{"formula": "La4AgAl3", "sg": "P4/mmm", "xc": "r2SCAN meta-GGA", "remark": "metallic, and in good metals electrons carry most of the heat", "bulk-to-shear modulus ratio": 2.39, "longitudinal sound velocity [km/s]": 3.75, "transverse sound velocity [km/s]": 1.95, "average sound speed v_avg [km/s]": 2.18, "ΘD [K]": 214, "minimum lattice thermal conductivity [W m⁻¹ K⁻¹]": 0.47}
{"formula": "Na₄GeSe₄·14H₂O", "sg": "C2, #5", "xc": "r²SCAN+rVV10", "bulk-to-shear modulus ratio": 2.59, "longitudinal sound velocity [km/s]": 3.88, "transverse sound velocity [km/s]": 1.96, "average sound speed v_avg [km/s]": 2.20, "ΘD [K]": 300, "minimum lattice thermal conductivity [W m⁻¹ K⁻¹]": 0.91}
{"formula": "InRuY", "sg": "P6̄2m, #189", "xc": "r2SCAN meta-GGA", "remark": "metallic, and in good metals electrons carry most of the heat", "bulk-to-shear modulus ratio": 4.29, "longitudinal sound velocity [km/s]": 4.20, "transverse sound velocity [km/s]": 1.77, "average sound speed v_avg [km/s]": 2.00, "ΘD [K]": 216, "minimum lattice thermal conductivity [W m⁻¹ K⁻¹]": 0.56}
{"formula": "Ni₃La₃Si₇", "sg": "Amm2, #38", "xc": "r2SCAN meta-GGA", "remark": "metallic, and in good metals electrons carry most of the heat", "bulk-to-shear modulus ratio": 1.58, "longitudinal sound velocity [km/s]": 6.07, "transverse sound velocity [km/s]": 3.56, "average sound speed v_avg [km/s]": 3.94, "ΘD [K]": 452, "minimum lattice thermal conductivity [W m⁻¹ K⁻¹]": 1.1}
{"formula": "CuBaSb₂", "sg": "Cmcm, #63", "xc": "r²SCAN+rVV10", "remark": "metallic, and in good metals electrons carry most of the heat", "bulk-to-shear modulus ratio": 2.21, "longitudinal sound velocity [km/s]": 3.63, "transverse sound velocity [km/s]": 1.93, "average sound speed v_avg [km/s]": 2.15, "ΘD [K]": 212, "minimum lattice thermal conductivity [W m⁻¹ K⁻¹]": 0.46}
{"formula": "SnGaMg₂La", "sg": "I4mm, #107", "xc": "r2SCAN meta-GGA", "remark": "metallic, and in good metals electrons carry most of the heat", "bulk-to-shear modulus ratio": 1.91, "longitudinal sound velocity [km/s]": 4.34, "transverse sound velocity [km/s]": 2.41, "average sound speed v_avg [km/s]": 2.69, "ΘD [K]": 274, "minimum lattice thermal conductivity [W m⁻¹ K⁻¹]": 0.60}
{"formula": "V4CrFe", "sg": "C2/m", "xc": "r2SCAN meta-GGA", "remark": "metallic, and in good metals electrons carry most of the heat", "bulk-to-shear modulus ratio": 1.56, "longitudinal sound velocity [km/s]": 6.08, "transverse sound velocity [km/s]": 3.57, "average sound speed v_avg [km/s]": 3.96, "ΘD [K]": 508, "minimum lattice thermal conductivity [W m⁻¹ K⁻¹]": 1.4}
{"formula": "VMn₃Te₈", "sg": "R3̄m, #166", "xc": "r²SCAN+rVV10", "remark": "metallic, and in good metals electrons carry most of the heat", "bulk-to-shear modulus ratio": 2.30, "longitudinal sound velocity [km/s]": 2.81, "transverse sound velocity [km/s]": 1.47, "average sound speed v_avg [km/s]": 1.65, "ΘD [K]": 164, "minimum lattice thermal conductivity [W m⁻¹ K⁻¹]": 0.36}
{"formula": "CeIr2Ge2", "sg": "P4/nmm", "xc": "r2SCAN meta-GGA", "remark": "metallic, and in good metals electrons carry most of the heat", "bulk-to-shear modulus ratio": 2.58, "longitudinal sound velocity [km/s]": 4.44, "transverse sound velocity [km/s]": 2.24, "average sound speed v_avg [km/s]": 2.52, "ΘD [K]": 285, "minimum lattice thermal conductivity [W m⁻¹ K⁻¹]": 0.72}
{"formula": "Cr2CoNi6", "sg": "Fmmm", "xc": "r2SCAN meta-GGA", "remark": "metallic, and in good metals electrons carry most of the heat", "bulk-to-shear modulus ratio": 1.91, "longitudinal sound velocity [km/s]": 5.92, "transverse sound velocity [km/s]": 3.29, "average sound speed v_avg [km/s]": 3.66, "ΘD [K]": 490, "minimum lattice thermal conductivity [W m⁻¹ K⁻¹]": 1.4}
{"formula": "ReSrH₉", "sg": "P6₃/mmc, #194", "xc": "r2SCAN meta-GGA", "bulk-to-shear modulus ratio": 1.88, "longitudinal sound velocity [km/s]": 3.77, "transverse sound velocity [km/s]": 2.10, "average sound speed v_avg [km/s]": 2.34, "ΘD [K]": 334, "minimum lattice thermal conductivity [W m⁻¹ K⁻¹]": 1.0}
{"formula": "ScTe₂", "sg": "C2/m, #12", "xc": "r²SCAN+rVV10", "bulk-to-shear modulus ratio": 2.37, "longitudinal sound velocity [km/s]": 3.92, "transverse sound velocity [km/s]": 2.04, "average sound speed v_avg [km/s]": 2.28, "ΘD [K]": 228, "minimum lattice thermal conductivity [W m⁻¹ K⁻¹]": 0.50}
{"formula": "InZn₃Sc₄", "sg": "R3̄m, #166", "xc": "r2SCAN meta-GGA", "remark": "metallic, and in good metals electrons carry most of the heat", "bulk-to-shear modulus ratio": 1.78, "longitudinal sound velocity [km/s]": 5.15, "transverse sound velocity [km/s]": 2.92, "average sound speed v_avg [km/s]": 3.24, "ΘD [K]": 359, "minimum lattice thermal conductivity [W m⁻¹ K⁻¹]": 0.84}
{"formula": "Ga₅RhSc₆", "sg": "Cmmm, #65", "xc": "r2SCAN meta-GGA", "remark": "metallic, and in good metals electrons carry most of the heat", "bulk-to-shear modulus ratio": 2.39, "longitudinal sound velocity [km/s]": 5.13, "transverse sound velocity [km/s]": 2.66, "average sound speed v_avg [km/s]": 2.97, "ΘD [K]": 336, "minimum lattice thermal conductivity [W m⁻¹ K⁻¹]": 0.84}
{"formula": "P₃N₃Cl₃F₃", "sg": "Cmc2₁, #36", "xc": "r²SCAN+rVV10", "bulk-to-shear modulus ratio": 1.59, "longitudinal sound velocity [km/s]": 3.01, "transverse sound velocity [km/s]": 1.76, "average sound speed v_avg [km/s]": 1.95, "ΘD [K]": 222, "minimum lattice thermal conductivity [W m⁻¹ K⁻¹]": 0.53}
{"formula": "Ga₂Sr₃P₄", "sg": "C2/c, #15", "xc": "r2SCAN meta-GGA", "bulk-to-shear modulus ratio": 1.70, "longitudinal sound velocity [km/s]": 4.97, "transverse sound velocity [km/s]": 2.85, "average sound speed v_avg [km/s]": 3.17, "ΘD [K]": 323, "minimum lattice thermal conductivity [W m⁻¹ K⁻¹]": 0.70}